Computed values

| formula | symmetry | functional | result |
|---|---|---|---|
| Sr2ZnRhO6 | No. 87 | DFT-r2SCAN | Néel temperature 45 K; mean-field transition temperature T_MF 75 K; Curie–Weiss temperature -157 K; bandwidth of the spin-wave dispersion 22 meV; maximum magnon velocity 13 km s⁻¹; spin-wave velocity along the slowest direction 5.3 km s⁻¹ |
| ErWC2 | No. 62 | DFT-r2SCAN | n(Er 5d) per atom summed over filled states 2.1; n(W 5d) per atom summed over filled states 4.6; n(C 2p) per atom summed over filled states 3.2; band center ε_2p − E_F of occupied C states -3.71 eV |